- adsorbate-free Ir(111), surface Ir atom (bonded to 9 Ir, and to O of the adsorbate; level with the adsorbate-free surface's top heavy atom) beside intact adsorbed WOCl4, surface coverage 0.98 nm⁻²: RPBE ΔSCF on r2SCAN+rVV10 geometries (remark: its lab check passed, but had no case like this; partly dissociated, with a bond stretched by over 18%; at best metastable, as a reacted form is lower) Ir 4f7/2 BE (vs. E$_{F}$, one-point calibration to experiment) 60.72 eV, Ir 4f7/2 relative binding energy (substrate line set to zero) -0.08 eV